First-principles data

formula, space group, method, result
Li4Sr3BaSb4, C2/m, r2SCAN meta-GGA, crystallographic density Dx 4.340 g cm⁻³; average nearest-neighbor distance 3.017 Å; lattice parameter along the a axis 19.24 Å; unit-cell parameter b 4.830 Å; unit cell dimension c 8.367 Å; conventional unit cell angle β 115.8 °
GeBi4STe6, P-3m1, r²SCAN+rVV10, crystallographic density Dx 7.344 g cm⁻³; average nearest-neighbor distance 3.021 Å; lattice parameter along the a axis 4.302 Å; average Bi-site bond length (6 nearest neighbors) 3.088 Å
Mg2CdZn2Se5, R3m, r2SCAN meta-GGA, crystallographic density Dx 4.503 g cm⁻³; average nearest-neighbor distance 2.516 Å; lattice parameter along the a axis 4.146 Å; unit cell dimension c 51.04 Å; average Se-site bond length (4 nearest neighbors) 2.545 Å
Hf2Ir, I4/mmm, r2SCAN meta-GGA, crystallographic density Dx 16.32 g cm⁻³; average nearest-neighbor distance 2.830 Å; lattice parameter along the a axis 3.244 Å; average Hf-site bond length (14 nearest neighbors) 3.102 Å